Crystal; Symmetry; Case; Functional; Remark; Electron affinity (EA) [eV]
Pd₂OCl₂(101) surface; No. 141; terminated by a half-occupied layer of Pd, with Cl beneath, from the bulk band edges; HSE06; -; 4.46
AgMg₂InSe₄(110) surface; No. 8; Se-terminated, with Mg beneath, from the bulk band edges; HSE06; -; 4.25
Al₂(SeO₃)₃(101̄0) surface; No. 176; O-terminated, with Se and 2 O beneath, from the bulk band edges; r²SCAN; -; 2.96
La3NS3; Pnma; (001) surface, ending in half a plane of S over S, from the bulk band edges; r²SCAN; -; 3.91
InAlCl₄(100) surface; No. 62; Cl-terminated, with AlCl₂ and In beneath, from the bulk band edges; HSE06; -; 2.80
Tl₂Te₃(101̄) surface; No. 15; Te-terminated, with Tl beneath, from the bulk band edges; r2SCAN+rVV10; -; 4.05
SrVF₅(001) surface; No. 14; F-terminated, with F and F beneath, from the bulk band edges; r2SCAN+U; -; 4.15
LiDyP₄O₁₂(110) surface; No. 15; terminated by a half-occupied layer of P₂O₄, with O beneath, from the bulk band edges; HSE06; 4f levels left out; 1.40
Ruddlesden-Popper Ba₄Zr₃S₁₀(001) surface; No. 139; S-terminated, with Ba beneath, from the bulk band edges; HSE06; -; 3.58
Cd2SeS; I-42d; (110) surface, ending in Cd2SeS over Cd2SeS, from the bulk band edges; r2SCAN+rVV10; -; 4.90
monoclinic TbO(OH); -; (001) facet, O-terminated, with H beneath, from the bulk band edges; HSE06; 4f levels left out; -0.04
NiSi₃P₄(001) surface; No. 121; terminated by a half-occupied layer of NiSi, with 2 P beneath, from the bulk band edges; HSE06; -; 3.90